Formula & Space group & System & Theory & Remark & Interstitial hydrogen binding energy [eV] & Lattice volume expansion due to a single hydrogen interstitial [Å3] \\
\hline
CoCuAl2 & Fm-3m & H interstitial & r2SCAN & in a cell of 24 atoms & -0.80 & 2.5 \\